{"formula": "Al5As3S3", "sg": "Pmm2", "case": "As_{Al} center, Wyckoff site 1a, x = 0, y = 0, z = 0", "xc": "r2SCAN with HSE06 band edges", "remark": "further charges may be stable", "unpaired electron number in the q = +2 state": 0.00, "unpaired electron number in the q = +1 state": 1, "unpaired electron number in the q = 0 state": 0.00}
{"formula": "Ag2ZnGeSe4", "sg": "I-4", "case": "Ag_{Zn} center", "xc": "r2SCAN with HSE06 band edges", "remark": "further charges may be stable", "unpaired electron number in the q = 0 state": 1, "unpaired electron number in the q = -1 state": 0.00}
{"formula": "BiScO4", "sg": "Cmmm", "case": "Sn_{Bi} center", "xc": "r2SCAN with HSE06 band edges", "remark": "further charges may be stable", "unpaired electron number in the q = 0 state": 1, "unpaired electron number in the q = -1 state": 0.00}
{"formula": "LiTlNd2Mo4O16", "sg": "C2/c", "case": "Mo vacancy, site 8f at 0.01 0.25 0.65", "xc": "r2SCAN with HSE06 band edges", "unpaired electron number in the q = -6 state": 0.00}
{"formula": "La2Zr2O7 pyrochlore", "case": "Co_{Zr} center", "xc": "r2SCAN with HSE06 band edges", "remark": "further charges may be stable", "unpaired electron number in the q = -3 state": 2}
{"formula": "Ra2B5O9I", "sg": "Pnn2", "case": "Si_{B} center, 4c site (0.18, 0.3, 0.5)", "xc": "r2SCAN with HSE06 band edges", "remark": "further charges may be stable", "unpaired electron number in the q = +1 state": 0.00, "unpaired electron number in the q = 0 state": 1}
{"formula": "ordered ZnTe0.5Se0.5", "sg": "R3m", "case": "Fe_{Zn} center, Wyckoff site 3a, x = 0, y = 0, z = 0", "xc": "r2SCAN+rVV10 with HSE06 band edges", "unpaired electron number in the q = +1 state": 5, "unpaired electron number in the q = 0 state": 4}
{"formula": "Sr2PO3N", "sg": "Pnma", "case": "Sr_{i} center", "xc": "r2SCAN with HSE06 band edges", "remark": "further charges may be stable", "unpaired electron number in the q = +2 state": 0.00, "unpaired electron number in the q = +1 state": 1, "unpaired electron number in the q = 0 state": 0.00}